TaNiAl2 [I-4m2], (100) surface, 9.4 Å film
functional: WC
WF: 4.31 eV